When Ac$_2$O$_2$Te (space group I4/mmm) is calculated with r2SCAN+rVV10, the volume is 24.3 Å³/atom.
When Si: the Si(001) surface with 1 B, 1 P and 3 H added, and 1 Si removed, structure 94e8c1 is calculated with PBEsol, the energy from the start is -0.27 eV.
When Ge-doped Si(001) in I ambient (Δμ_I = −0.45 eV) is calculated with r²SCAN, the surface energy is 0.798 J/m², the clearing potential is -1.11 eV, the mean surface stress is -0.545 N/m, the distance to a phase boundary is 0.54 eV and the segregation energy is -0.0243 eV.
When Au (Fm-3m) is measured, the density is 19.3 g/cm³ (fc cubic, 293 K) and the cohesive energy is 3.78 eV per atom (at 0 K). When Au (space group Fm-3m) is calculated with r²SCAN, the density is 18.65 g/cm³, the cohesive energy is 3.42 eV/atom and the states at Fermi level is 0.268 per eV per atom.
We ran r2SCAN on phosphorus-doped ZnTe containing 10 mol% CdTe, with a dopant concentration of 10^20 cm⁻³, after growth in 10^0 bar of hydrogen at 1000 °C and anion share 0 followed by annealing at 400 °C (remark: in holes, at the solubility limit) and found that its log10 of the doping limit per cm³ is 20.31.
When a (1 1 0) slab of LiPt$_2$Sn (space group Fm$\bar{3}$m) is calculated with GGA-PBE, the surface energy is 0.64 J/m2.
We ran r2SCAN on WS2, doped with 10^20.4 cm⁻³ Ta, grown at 900 °C with anion share 0.3 and 10^−3.5 bar of hydrogen, annealed at 425 °C (remark: hydrogen from H2 or its compound with the anion, whichever gives it the lower chemical potential) and found that its log10 of the holes per cm³ is 20.40, its acceptor level is 0.110 eV, its log10 of the solubility per cm³ is 20.69 and its supersaturation is -0.185 eV.
When Bi2Br3Cl3 (space group P3) is calculated with HSE06+D3, the energy of formation is -0.92 eV/atom.
We ran RPBE on the (111) face of ThRe2B2 (space group Fddd) (remark: on (111), nearest to B and Re) and found that its barrier to splitting adsorbed N2 in RPBE is 1.04 eV and its energy of N2's fragments side by side in RPBE is -2.14 eV.
We ran r2SCAN+rVV10 on K2Cu2Te5 (space group Cmcm) and found that its energy of formation is -0.51 eV/atom.
When Ba$_2$Rh$_9$B$_6$ (space group P6/mmm) is calculated with GGA-PBE, the volume is 14.5 Å³/atom.
When a (1 0 1) slab of ZrNbGe (space group Pnma) is calculated with r²SCAN, the work function is 3.80 eV.